According to transition-state theory on ωB97M-V//r2SCAN+rVV10, the reaction O-[C4H12NSi]* + Hf(NMe2)4 → O-Hf(NMe2)3* + [C4H12NSi]NMe2 (Hf(NMe2)4 = tetrakis(dimethylamido)hafnium) at a full inhibitor layer of bis(dimethylamino)dimethylsilane (bound by SiMe2(NMe2)2 + H* → SiC4H12N* + C2H7N; 2.1 per nm²), less one molecule per cell, on amorphous SiO2 with 4.1 OH per nm² (1.45 nm² cell, gas at 10 Pa) (remark: not checked against measurements; one patch of a glass that a learned potential made; the reference layer relaxed to a lower form; the slab has a lower form; with estimated vibrations) has a log10 of the rate constant from the adsorbed state in s⁻¹ at 250 °C of -3.9.
According to a collision-limit estimate on CCSD(T)//PBE0-D3(BJ), the gas-phase reaction SeH(hmds) → SeH + hmds (hmds: bis(trimethylsilyl)amido) (remark: not checked against measurements) has a log10(k∞,max/s⁻¹) at 200 °C of -9.6, a log10(k∞,max/s⁻¹) at 300 °C of -4.7 and a log10(k∞,max/s⁻¹) at 400 °C of -1.3.
According to r2SCAN, O segregant at the N-terminated Mo(110)/WC-type TaN(0001) coincidence interface (most stable interstitial site, one solute atom per 1.05 nm², matched at 15:14 surface cells, rotated by 0.4°, TaN strained by 1.4% and -0.7%) (remark: not checked against measurements; an idealized interface, with no sites tried inside the TaN) has a solute segregation energy, referenced to an interstitial site in bulk Mo (negative values favour segregation) of -2.38 eV.
At the r2SCAN+rVV10 level, a free-standing (011) slab of polar orthorhombic (Pca21) Hf₀.₅Zr₀.₅O₂ with 8 cation layers (polar axis c, Hf and Zr in alternate planes, with 1 × (F⁻ added on the positive face and O replaced by F on the negative face) per 37 Å² cell) (remark: not checked against measurements) shows an average Bader charge per cation in cation layer 1 from the P+ surface of 2.63 e, an average Bader charge per cation in cation layer 2 from the P+ surface of 2.65 e, an average Bader charge per cation in cation layer 3 from the P+ surface of 2.67 e, an average Bader charge per cation in cation layer 4 from the P+ surface of 2.67 e, an average Bader charge per cation in cation layer 5 from the P+ surface of 2.67 e and an average Bader charge per cation in cation layer 6 from the P+ surface of 2.67 e.
At the transition-state theory on optB88-vdW//r2SCAN+rVV10 (no better than guessing on published processes) level, the initial uptake of tricarbonyl(trimethylenemethane)ruthenium after the inhibitor trimethoxy(propyl)silane (100 Pa; a full layer wherever it stays) on bare Ru(0001) versus methylated amorphous SiO₂ (a model of SiOCH), with 2.8 Si-CH₃ and 1.4 OH per nm² (precursor at 10 Pa) (remark: r2SCAN+rVV10 missed its lab check on sticking probabilities; first steps on ideal surfaces, not a film's selectivity; one patch of a glass that a learned potential made; the slab may have a lower form; this approach missed its lab check on selectivity; uptake on Ru(0001) may be too high; uptake on SiOCH may be too low) shows a log10 uptake rate on Ru(0001) minus log10 uptake rate on SiOCH at 150 °C of 0.3.
At the LAK on r2SCAN geometries level, an O atom (bonded to 2 In and 1 Ga; 2.52 Å from the defect) at interstitial H (charge -1; as a hydroxyl; nearest metals Ga at 2.4 Å, Ga at 2.5 Å, Ga at 2.5 Å, Ga at 2.8 Å and In at 2.9 Å) in amorphous In-Ga-O with In:Ga = 1:1 (remark: such values missed their lab check; a learned potential made the glass; it may ionize in a larger cell; metals trap two of the electrons, and in HSE06 such forms are almost never as stable as charge +1; includes a lasting rearrangement of the glass) shows a ¹⁷O quadrupole coupling C_Q (eQV_zz/h) of 4.65 MHz.
According to a collision-limit estimate on ωB97M-V//PBE0-D3(BJ), the gas-phase reaction Ge(OEt)2 → Ge(OEt) + OEt (remark: not checked against measurements) has a log10(k∞,max/s⁻¹) at 200 °C of -22.1, a log10(k∞,max/s⁻¹) at 300 °C of -14.7 and a log10(k∞,max/s⁻¹) at 400 °C of -9.5.
At the PBEsol level, perovskite SrTiO3 with 2 La for Sr and 2 Al for Ti in 8 formula units (one quasi-random cell, stress-free, space group Cm, pseudocubic axes a ≤ b ≤ c, single domain at 0 K and fixed strain) (remark: the same calculation in r2SCAN+rVV10 missed its lab check; functionals disagree on whether it's polar; the cell is polar, so this may be a frozen ferroelectric's response; omits the quantum motion that keeps real SrTiO3 non-polar) shows an average static dielectric constant of 191, a static relative permittivity along the a axis of 298, a b-axis static dielectric constant of 138 and a static permittivity εc of 138.
At the transition-state theory on r2SCAN+rVV10 level, the reaction N-H* + MoO2Br2 → N-MoO2Br* + HBr on amorphous Si3N4 with 4.3 NH2 and 4.3 NH per nm² (1.16 nm² cell, gas at 10 Pa) (remark: this method missed its lab check on sticking probabilities; its edge-sharing tetrahedra may be unusually reactive; one patch of a glass that a learned potential made; the slab has a lower form; with estimated vibrations) shows a log10 of the attempt frequency for reaction from the adsorbed state in s⁻¹ at 250 °C of 12.1 and a log10 of the rate constant from the adsorbed state in s⁻¹ at 250 °C of 8.1.
At the transition-state theory on optB88-vdW//r2SCAN+rVV10 level, the reaction O-H* + SiMe3(NMe2) → O-SiMe3* + HNMe2 (SiMe3(NMe2) = (dimethylamino)trimethylsilane) on hydroxylated monoclinic ZrO2(-111), with 4.5 bridging OH per nm² (1.33 nm² cell, gas at 10 Pa) (remark: r2SCAN+rVV10 missed its lab check on sticking probabilities; includes a rearrangement of the surface) shows a log10(r_net / s⁻¹) per site at 150 °C, competing reactions neglected of -0.1, a log10(r_net / s⁻¹) per site at 250 °C, competing reactions neglected of -0.6, a log10(r_net / s⁻¹) per site at 350 °C, competing reactions neglected of -1.0 and a log10(r_net / s⁻¹) per site at 450 °C, competing reactions neglected of -1.2.
According to transition-state theory on rev-vdW-DF2//r2SCAN+rVV10, methoxo(methyl)bis(methylcyclopentadienyl)hafnium adsorbed on a full inhibitor layer of bis(dimethylamino)dimethylsilane (bound by SiMe2(NMe2)2 → SiC4H12N* + C2H6N*; 1.3 per nm²) on clean W(110) (1.48 nm² cell) (remark: not checked against measurements; with estimated vibrations) has a lg(k_des/s⁻¹), molecular desorption, T = 150 °C of 12.1.
According to transition-state theory on rev-vdW-DF2//r2SCAN+rVV10, the reaction Hf(NMe2)4 → C8H23HfN4* + H* (by C-H scission; Hf(NMe2)4 = tetrakis(dimethylamido)hafnium) at a full inhibitor layer of aniline (bound by aniline → C6H6N* + H*; 4.5 per nm²) on bare C54-TiSi2(001) (1.57 nm² cell, gas at 10 Pa) (remark: not checked against measurements; a higher saddle may lie on the way; the inhibitors move aside, over an unknown barrier; the slab has a lower form; with estimated vibrations) has an Arrhenius Ea of the reaction from the adsorbed state at 250 °C of 2.83 eV, a log10 of the rate constant from the adsorbed state in s⁻¹ at 250 °C of -19.2, a log10(k_−1/s⁻¹) for the reverse step at 250 °C of 1.6 and a lg of the reactive collision probability at the surface at 250 °C of -34.2.
At the HSE06 on r2SCAN geometries level, an In atom (bonded to 5 O at 2.05 to 2.24 Å) in a-InGaZnO₄ at a low density of 4.75 g/cm³ (defect-free, quenched sample 5) (remark: such values missed their lab check, which had only other elements; a learned potential made the glass; the sign means little, as η is near 1) shows a quadrupole coupling constant C_Q of ¹¹⁵In of 242 MHz.
At the B3LYP-D4/C-PCM level, the third transition state in the aqueous cleavage of the Sn-O bond of Sn(OH)3-OSn(OH)3 (a cluster model of SnO2) by NH2OH (by its O) (3 further explicit waters, etchant at 1 mol/L, a path on which the metal first binds the new group; at this point: 2 H transfers) shows a distance between the central Sn and the leaving O of 2.411 Å and a magnitude of the unstable-mode frequency of 683 cm^-1.
According to r2SCAN+rVV10, the etch step *PtBr + *Br → PtBr2(g) (the Pt is an adatom, and takes Br from the terrace) on Pt(111) with a terrace Br density of 3.7 per nm² (1.07 nm² cell) (remark: not checked against measurements; its electronic state is in doubt; other bonds change too) has a reaction energy to the adsorbed products, before desorption of -0.46 eV.
According to r2SCAN+rVV10, the reaction O-[C3H9Si]* + Mo(NMe2)4 → O-Mo(NMe2)3* + [C3H9Si]NMe2 (Mo(NMe2)4 = tetrakis(dimethylamido)molybdenum) at a full inhibitor layer of (dimethylamino)trimethylsilane (bound by SiMe3(NMe2) + H* → SiC3H9* + C2H7N; 2.7 per nm²), less one molecule per cell, on amorphous Al2O3 with 7.2 OH per nm² (1.11 nm² cell) (remark: not checked against measurements; an unconfirmed saddle; one patch of a glass that a learned potential made; the slab has a lower form) has an energy of the transition state with respect to the separated reactants of 1.12 eV and a barrier height measured from the adsorbed state of 2.00 eV.